Computed values

crystal & symmetry & case & theory & remark & result \\
\hline
ZrVBr6 & P-31m & - & HSE06+D3(BJ) & - & Hill shear modulus 9.42 GPa; Young's modulus E in the Hill approximation 23.69 GPa; elastic stiffness constant C11 28.08 GPa; elastic stiffness constant C12 6.67 GPa; elastic stiffness constant C13 4.29 GPa; elastic stiffness constant C33 70.04 GPa \\
SnC7 & P-43m & - & HSE06 & doubtful: it includes the strain energy of another functional's geometry & mixing enthalpy (reference states: C and Sn, both in space group Fd-3m) 1386 meV per atom \\
TaWGeSi3 & P4mm & - & r2SCAN-L & - & mean density of states in a window of roughly ±0.2 eV centred on E_F 0.225 states/eV per atom \\
BiLaRb2Te3S & Pm & - & r²SCAN & - & mean Te–neighbor distance (6 nearest neighbors) 3.426 Å; mean S–neighbor distance (6 nearest neighbors) 3.287 Å \\
K3ClBr2 & P-3m1 & - & r²SCAN & without LO-TO splitting & highest Γ-point phonon frequency 169 cm-1 \\
Cd3MgSe4 & Cm & - & GGA-PBEsol & - & transverse elastic wave velocity in the polycrystal 1.700 km s⁻¹; θ_D from the mean sound velocity 188.5 K \\
PdV2BaO8 & P-3 & ε_biax = -2% in the (11-20) plane & GGA-PBEsol & without LO-TO splitting & highest Γ-point phonon frequency 936 cm-1 \\
MoTi5 & Cmmm & - & GGA-PBEsol & without LO-TO splitting & highest Γ-point phonon frequency 249 cm-1 \\
HgMgO2 & R-3m & - & PBEsol on HSE06 bands+SOC & - & μ_n (directional avg., T = 300 K) 139.4 cm²/Vs; basal-plane electron mobility at 300 K 177.0 cm²/Vs; mobility of electrons parallel to the c axis at T = 300 K 64.30 cm²/Vs \\
SrN3Cl & P2_1/m & - & N12 & - & Hill shear modulus 22.74 GPa; Young's modulus E in the Hill approximation 57.86 GPa; largest normal-mode wavenumber at the simulation cell's Brillouin-zone center 2331 cm-1; Voigt-Reuss-Hill Poisson ratio ν_VRH 0.273; longitudinal sound velocity v_l (polycrystalline) 4.716 km s⁻¹; transverse elastic wave velocity in the polycrystal 2.637 km s⁻¹ \\
Zr2CSb & P6_3/mmc & - & SevenNet-l3i5 (machine-learned potential) & - & heat of formation -0.8 eV/atom \\
VTa3Ti2C4 & C2 & - & HSE06 & - & V/N 12 Å3/atom \\
PtPd5 & P4/mmm & - & EAM (force field) & - & Hill shear modulus 55.76 GPa; Young's modulus E in the Hill approximation 154.0 GPa; elastic stiffness constant C11 309.6 GPa; elastic stiffness constant C12 150.6 GPa; elastic stiffness constant C13 191.4 GPa; elastic stiffness constant C33 255.7 GPa \\
CdAgAsO4 & I-4 & - & r²SCAN & - & calculated band gap 0.9 eV \\
CdLiCsO2 & C2/m & - & WC & - & m_e* 0.32 m0 \\
InAlPAs & P-4m2 & - & LDA & - & heat of formation -0.4 eV/atom \\
BiHgCsF6 & P3 & - & GGA-PBEsol & without LO-TO splitting & highest Γ-point phonon frequency 385 cm-1 \\
VTa2CN2 & Cm & using the Ta2NbCN2 cell parameters & SG4 & - & mean density of states in a window of roughly ±0.2 eV centred on E_F 0.593 states/eV per atom \\
B7N2P4As & R3m & - & HSE06 & - & heat of formation -0.2 eV/atom \\
ZnBa2AsP & Ima2 & - & MS1 & - & direction-averaged hole mass m_h (harmonic mean) 0.490 m0; Ba2ZnAs2–Ba2ZnP2 mixing energy (Ibam endmembers as reference) 2.888 meV per atom \\
GaSn2CuO4 & C2/m & uniaxial ε_[001] = +3%, ε_⊥ = 0 & optB88-vdW & - & strain-induced change in total energy 7.664 meV per atom; tension-positive uniaxial stress 5.272 GPa \\
Mo3W & Cmmm & - & HSE06 & - & lowest optical-branch frequency at the BZ center (negative for an imaginary mode) 107.8 cm-1 \\
Ga6As5Sb & P3m1 & - & LAK & doubtful: it includes the strain energy of another functional's geometry & heat of formation -0.4 eV/atom \\
scandium aluminate & R3c & - & SG4 & - & m_e* 2.72 m0 \\
Al2PtTi & Fm-3m & - & PBEsol+DMFT & - & calculated band gap 0.0 eV \\
AlMoTa2N2 & P4/nmm & - & GGA-PBEsol & - & K_0 250 GPa \\
HgZr5 & P4/mmm & using the Zr5Zn cell parameters & HSE06 & - & calculated band gap 0.0 eV \\
A15 V3Ge & - & uniaxial [001] strain of -1.5% & HSE06 & - & mean density of states in a window of roughly ±0.2 eV centred on E_F 0.794 states/eV per atom; strain-induced change in total energy -0.688 meV per atom; tension-positive uniaxial stress -2.505 GPa \\
ZnNiY2Si2 & Pmm2 & external pressure of 5 GPa & HSEsol & doubtful: the cell's symmetry or starting geometry may have kept it from a lower structure & V/N 18 Å3/atom \\
Ti2TaN3 & R32 & - & r²SCAN & - & calculated band gap 0.0 eV \\
Pb2MgS3 & Immm & - & HSE06 & - & calculated smallest direct gap 1.900 eV \\
NiRuCaO6 & P312 & - & PBEsol+SOC & - & mean density of states in a window of roughly ±0.2 eV centred on E_F 0.492 states/eV per atom; largest local spin magnetic moment μ_spin 1.080 μ_B; magnitude of the largest atomic orbital magnetic moment 0.062 μ_B \\